First-principles data

Crystal & Symmetry & System & Theory & Remark & Result \\
\hline
silicon (100)-(2×1) surface in which every dimer carries one OH group and one hydrogen atom (OH always on the same side of the row) & - & reaction Si-H* + Ru(EtCp)2 → Si-Ru(EtCp)* + EtCpH (Ru(EtCp)2 = bis(ethylcyclopentadienyl)ruthenium) at a full inhibitor layer of (dimethylamino)trimethylsilane (bound by SiMe3(NMe2) + H* → SiC3H9* + C2H7N; 3.4 per nm²), 1.18 nm² cell, gas at 10 Pa & transition-state theory on r2SCAN+rVV10 & not checked against measurements; crowded by its periodic images; from a constrained structure, not a true saddle; the final products' energy is unknown; with estimated vibrations & log10 of the net turnover frequency in s⁻¹ at 150 °C, neglecting competing reactions -89.1; log10 of the net turnover frequency in s⁻¹ at 250 °C, neglecting competing reactions -72.7; log10 of the net turnover frequency in s⁻¹ at 350 °C, neglecting competing reactions -61.6 \\
Ga1 Ni2 & P6₃/mmc, hexagonal & r2SCAN structure & r2SCAN + Boltzmann transport with a constant mean free path & this method missed its lab check; the lattice has imaginary phonons at 295 K in one or more functionals; a component's sign depends on the scattering that is assumed; the bands' parts of the mean Hall coefficient nearly cancel, so unequal scattering could change even its sign; so anisotropic that a polycrystal's value can lie far from the mean & ordinary low-field Hall coefficient RH for B ∥ a at 295 K (negative for electrons) 0.076 ×10⁻¹⁰ m³/C; RH (ordinary, B → 0, B ∥ c, T = 295 K, negative if electron-like) 0.851 ×10⁻¹⁰ m³/C; ordinary ⟨RH⟩ (295 K, B → 0, orientation average) 0.334 ×10⁻¹⁰ m³/C \\
Pt5/Ir(111) & - & lowest form found, unreacted with the surface & DFT (PBEsol) & the same calculation in r2SCAN+rVV10 missed its lab check; a larger cell may hold a lower, longer shape & binding energy per atom relative to isolated adatoms (positive = bound) 0.50 eV; detachment energy of one atom to an isolated adatom 0.93 eV; formation energy per atom relative to the bulk metal 0.51 eV; energy required to break up into separate 3- and 2-atom clusters on the surface 1.07 eV \\
α-quartz SiO2 & P3221 & As on Si's site next to F on O's site, in its lowest form at each charge & hybrid DFT (HSE06) & not checked against measurements & hydrostatic strain-induced shift in formation energy for charge state q = -2 at ΔV/V = -1.5%, with EF at the valence band maximum 38 meV; hydrostatic strain-induced shift in formation energy for charge state q = -2 at ΔV/V = +1.5%, with EF at the valence band maximum -45 meV; strain-induced shift in formation energy under -2% in-plane biaxial strain on (001), q = -2, EF = E_VBM 145 meV; strain-induced shift in formation energy for the lowest-energy defect orientation, uniaxial stress along [100], -1% strain, q = -2, EF = E_VBM 7 meV; strain-induced shift in formation energy for the lowest-energy defect orientation, uniaxial stress along [100], +1% strain, q = -2, EF = E_VBM -112 meV \\
aqueous-phase [AuI₂]− & - & linear, singlet & ωB97M-V/SMD//B3LYP-D4 with no outer waters & - & HOMO energy -8.455 eV; lowest unoccupied molecular orbital (LUMO) energy (state may be diffuse) 0.730 eV; implicit solvation energy -175.9 kJ mol⁻¹; dipole moment relative to the centre of mass 0.01 D \\
amorphous TiO₂ with 4.1×10¹⁴ OH/cm² & - & MoO2Cl2 adsorbed on a full inhibitor layer of bis(dimethylamino)dimethylsilane (bound by SiMe2(NMe2)2 + H* → SiC4H12N* + C2H7N; 2.0 per nm²), less one molecule per cell,, 1.46 nm² cell & optB88-vdW//r2SCAN+rVV10 & not checked against measurements; one patch of a glass that a learned potential made & molecular ΔE_ads (negative for binding) -1.04 eV \\
bilayer of a-HfO₂ on top of a-InGa₃Zn₂O₈ & - & Hf atom (bonded to 7 O at 2.02 to 2.64 Å; 0.8 Å into the amorphous HfO2 from the interface) in a stack & hybrid DFT (HSE06) & one small model of the interface & ground-state intrinsic atomic orbital (IAO) charge on the hafnium atom 1.55 e \\
a-InGaZnO₄ (cooling rate 3 K/ps) & - & O atom (bonded to 3 Ga and 1 Zn at 1.85 to 2.18 Å), defect-free, quenched sample 8 & LAK on r2SCAN geometries & such values missed their lab check; a learned potential made the glass & ¹⁷O quadrupolar coupling constant C_Q -2.29 MHz \\
bare C54-TiSi2(001) & - & surface Ti atom (bonded to 8 Si, and to P of the adsorbate; level with the adsorbate-free surface's top heavy atom) beside intact adsorbed PH3, coverage 0.64 per nm² & r2SCAN ΔSCF on r2SCAN+rVV10 geometries & its lab check passed, but had no case like this; the thin slab distorts; the surface is metastable, as it has a lower form; at best metastable, as a reacted form is lower & Ti 2p3/2 binding energy shift relative to the substrate peak 0.35 eV; Ti 2p3/2 CLS in the initial-state approximation, relative to the substrate peak 0.63 eV; Ti 2p3/2 XPS shift due to final-state effects, measured from the substrate's own peak -0.28 eV \\
amorphous In-Zn-O with In:Zn = 1:2 & - & O atom (bonded to 4 Zn at 1.92 to 2.03 Å), defect-free, quenched sample 2 & HSE06 on r2SCAN geometries & such values missed their lab check; a learned potential made the glass & ¹⁷O quadrupolar coupling constant C_Q 1.42 MHz \\
parallel bilayer of InSe in AbbA AbbA stacking & - & under a vertical pressure of 4 GPa, sites lettered from the bottom, anions in capitals & rev-vdW-DF2 & not checked against measurements; sensitive to the choice of valence shells & energy (enthalpy) relative to AbbA BccB stacking 353.08 meV per unit cell; vertical distance between the nearest atomic planes of adjacent layers 3.299 Å \\
gas-phase dissociation SiF3(acac)⁺ (rearranged) → SiF3⁺ + acac & - & acac: acetylacetonato & ωB97M-V//ωB97X-D3(BJ) & not checked against measurements & ΔE of dissociation at 0 K 4.45 eV \\
rutile-based superlattice of TiO₂ and GeO₂ layered parallel to the (001) plane & - & 2 and 2 cation planes in turn, stress-free, space group P-421m, the ideal rutile cell's axes a ≤ b & PBEsol on r2SCAN+rVV10 geometries & not checked against measurements & average a-axis dynamical effective charge of titanium 6.25 e; average Ti Born charge Z* parallel to b 6.25 e; average c-axis Born charge of titanium 6.44 e; average a-axis dynamical effective charge of germanium 4.26 e; average Ge Born charge Z* parallel to b 4.26 e; average c-axis Born charge of germanium 5.38 e \\
the reaction TiNF2* + H* → TiNF* + HF* on N/Ti-terminated TiN(100) & - & - & harmonic transition-state theory on r2SCAN+rVV10//rev-vdW-DF2 & the same calculation in rev-vdW-DF2 missed its lab check on barriers; freeing the products takes more than this barrier; a reactant or product has no intact minimum & base-10 logarithm of the per-site forward rate constant in s⁻¹ at 200 °C and unit coverages -12.3; base-10 logarithm of the per-site forward rate constant in s⁻¹ at 300 °C and unit coverages -7.8; base-10 logarithm of the per-site forward rate constant in s⁻¹ at 400 °C and unit coverages -4.6 \\
TaSi₂ (tantalum disilicide) & P6₂22, hexagonal & off-center F on the Si site & DFT (r2SCAN) & not checked against measurements & relative formation energy of F (most stable site = 0) under extreme Ta-rich conditions, at which a native defect forms at no energy cost 0.00 eV; relative formation energy of F (most stable site = 0) under extreme Si-rich conditions, at which a native defect forms at no energy cost 2.55 eV; formation energy relative to the most stable F site, at the midpoint of the chemical potential range 0.00 eV \\
HNCS(aq) ⇌ H⁺(aq) + NCS⁻(aq) & - & ligand, in any protonation state: thiocyanate & DLPNO-CCSD(T)/CBS//B3LYP-D4 plus ωB97M-V/SMD solvation with no outer waters and a literature proton hydration energy & the same calculation in ωB97M-V/SMD missed its lab check; the method's mean absolute error on like measurements is 3.2 log units & negative base-10 logarithm of the acid dissociation constant at 25 °C -0.2 \\
(-211) twin boundary in monoclinic HfO₂ & - & - & DFT (r2SCAN) & from thin grains and few k-points, so it can be tenths of an eV off; the two grains' band edges are offset, which narrows the gap & highest occupied eigenvalue relative to the bulk VBM 0.18 eV; lowest empty level relative to the bottom of the bulk conduction band 0.15 eV \\
(001)-oriented GaAs with a clean c(4×4)α surface & - & reaction Ga(CH3)3(g) → Ga(CH3)2* + CH3* (dissociative adsorption; Ga(CH3)2 goes to the As atom and CH3 to the Ga atom) at the two atoms of one dimer (bare Ga and bare As), the dimer is the middle one of its block, 1.28 nm² cell & HSE06-D3(BJ)//r2SCAN+rVV10 & not checked against measurements & adsorption energy before reaction (negative if bound) -0.71 eV; ΔE_rxn from the separated reactants to the product -1.59 eV \\
Pt in place of one Si atom 2.7 Å below the Si-terminated hexagonal MoSi2(10-11) surface & - & - & BEEF-vdW on rescaled rev-vdW-DF2 geometries & the same calculation in rev-vdW-DF2 missed its lab check on pure metals & substitution energy of Pt for Si relative to bulk Pt and bulk Si 1.02 eV; E_seg (vs. equivalent site 4.5 Å deep, negative when this site is preferred) -0.40 eV \\
single Cu atom on freestanding 1T-TiS₂ monolayer with two S vacancies at nearest sites on opposite faces & - & - & HSE06+rVV10 on r2SCAN+rVV10 geometries & not checked against measurements; the empty opening is metastable; a trap on the path costs more to leave; assumes that the spin changes freely & trans-sheet penetration energy barrier measured from the as-landed position 0.41 eV \\
reaction Mo(EtCp)* → Mo(cyclo[C(CH2CH2)CHCHCHCH])* + H* on Mo(110) & - & - & r2SCAN+rVV10//rev-vdW-DF2 & this method puts whole depositions too far uphill & ΔE_rxn (species adsorbed separately) -0.55 eV \\
one Mo-for-Sc substitution 4.8 Å deep in ScSi(010) with Sc termination & - & axes c < a < b & BEEF-vdW on rescaled rev-vdW-DF2 geometries & the same calculation in rev-vdW-DF2 missed its lab check on pure metals; run without spin, though it may be magnetic & substitution energy of Mo for Sc relative to bulk Mo and bulk Sc 1.36 eV \\
Al1 Hf1 Ni1 & P-62m, hexagonal & r2SCAN structure & r2SCAN+SOC & - & product of bulk resistivity and electron mean free path for current along a, with constant mean free path 96.4 ×10⁻¹⁶ Ω m²; ρ₀λ product along c (constant mean free path approximation) 8.83 ×10⁻¹⁶ Ω m²; resistivity times electron mean free path (same λ for all states, from the directional mean of the conductivity) 22.4 ×10⁻¹⁶ Ω m² \\
InAs (indium monoarsenide) & F-43m, cubic & 3-layer microtwin on (111), both faces together & DFT (r2SCAN) & - & dilatation normal to the fault plane 0.013 Å; electron potential energy discontinuity at the fault, positive if higher on the cation-face side 0.024 eV \\
the aqueous reaction NH2OH + Si(OH)3(OSiH3) → Si(OH)3(ONH2) + SiH3(OH) & - & undissociated molecules at 1 mol/L in pure water, no explicit solvent & ωB97M-V/SMD//B3LYP-D4 & checked against only a few measurements & Gibbs free energy of reaction at 25 °C 18.7 kJ mol⁻¹; electronic reaction energy 20.7 kJ mol⁻¹ \\
O₂Si≡Si• centre near the SiO₂/Si(110) interface & - & 1.4 Å into the amorphous SiO2 from interface 1, total charge 0, reaction: Si-H + H2O → Si-OH + H2 & hybrid DFT (HSE06) & one path at one site in one model; not checked against measurements & IS energy vs. isolated neutral passivated site + H₂O(g) -0.23 eV; energy of the transition state with respect to a lone neutral passivated site and a free H₂O molecule 1.51 eV \\
the aqueous cleavage of the Si-N bond of Si(OH)3-N(SiH3)2 (a cluster model of silicon nitride) by OH⁻ & - & 3 further explicit waters, etchant at 1 mol/L, associative path & ωB97M-V/SMD//B3LYP-D4 & this method missed its lab check & electronic energy of the pre-reaction complex with respect to the separated reactants -93.5 kJ mol⁻¹; electronic energy of the first transition state (Si–O bond formation with hydrogen transfer) with respect to the isolated reactants -36.6 kJ mol⁻¹; electronic energy of the adduct intermediate relative to the separated reactants -79.1 kJ mol⁻¹; electronic energy ΔEel of the second TS (H transfer with rupture of the Si–N bond) referenced to the infinitely separated reactants -28.4 kJ mol⁻¹; product complex (PC) electronic energy relative to infinitely separated reactants -106.9 kJ mol⁻¹ \\
ligand redistribution WCl₆(g) + AlH₃(g) → WHCl₅(g) + AlH₂Cl(g) & - & - & ωB97M-V//ωB97X-D3(BJ) & not checked against measurements & ΔrH(298 K) -96.0 kJ mol⁻¹; Gibbs free energy of reaction at 100 °C and 1 bar -113.5 kJ mol⁻¹; Gibbs free energy of reaction at 200 °C and 1 bar -118.3 kJ mol⁻¹; Gibbs free energy of reaction at 300 °C and 1 bar -123.0 kJ mol⁻¹; Gibbs free energy of reaction at 400 °C and 1 bar -127.7 kJ mol⁻¹ \\
an isolated pair of neutral B and Mg atoms & - & lowest electronic state found, relative to the separate atoms & scalar-relativistic ωB97M-V & not checked against measurements & interaction potential at an internuclear distance of 1.3 Å 8.904 eV; interaction potential at an internuclear distance of 1.4 Å 6.188 eV; interaction potential at an internuclear distance of 1.5 Å 4.186 eV; interaction potential at an internuclear distance of 1.6 Å 2.765 eV; interaction potential at an internuclear distance of 1.8 Å 1.182 eV; interaction potential at an internuclear distance of 2 Å 0.171 eV \\
a-In–Ga–Zn–O with cation ratio In:Ga:Zn = 10:1:1 & - & O atom (bonded to 3 In; 3.74 Å from the defect) at an O vacancy (charge +2; the missing O was bonded to 3 In; nearest metals In at 1.9 Å, In at 2.2 Å, In at 2.6 Å, In at 3.5 Å and In at 3.7 Å) & HSE06 on r2SCAN geometries & such values missed their lab check; a learned potential made the glass; the structure isn't a minimum in HSE06; includes a lasting rearrangement of the glass & ¹⁷O quadrupolar coupling constant C_Q 4.04 MHz \\
CFClBr⁺ → CFBr⁺ + Cl (gas phase) & - & - & ωB97M-V//ωB97X-D3(BJ) & not checked against measurements & ΔE of dissociation at 0 K 4.39 eV \\
dissociative attachment of a free electron to CH₂FO (gas phase, products HCOF⁻ and H) & - & parent molecule: fluoromethoxy radical & ωB97M-V//ωB97X-D3(BJ) & not checked against measurements & thermochemical threshold at 0 K 1.07 eV \\